Computed values

compound, system, theory, remark, result
In(EtCp) adsorbed on α-cristobalite SiO2(101) with 4.9 single silanols per nm², "undissociated, 0.61 molecules/nm²", HSE06-D3//r²SCAN+rVV10, the same calculation in r2SCAN+rVV10 missed its lab check, adsorption energy (negative if bound) -0.80 eV
the gas-phase dissociative ionization e⁻ + InEt3 → InEt2 + C2H5⁺ + 2 e⁻, -, B2GP-PLYP-D3(BJ)//ωB97X-D3(BJ), not checked against measurements, thermochemical threshold E_th(0 K) 10.48 eV